According to r²SCAN+rVV10, the band of the antisymmetric Mo-Cl stretch of Cl bonded to Mo (one mode per cell) at the reacting site before the step O-MoCl4* + H2O → O-MoCl3(OH)* + HCl (earlier: MoCl5 binds at O-H and loses Cl as HCl) on α-cristobalite SiO₂(101) slab bearing 4.9 single silanols (≡Si-OH) per square nanometer of surface (simulation cell of 1.6 nm²) has a mean length of the stretching bonds of 2.246 Å and a Cartesian force constant between the bond's two atoms (along the bond) of 14.7 eV/Å².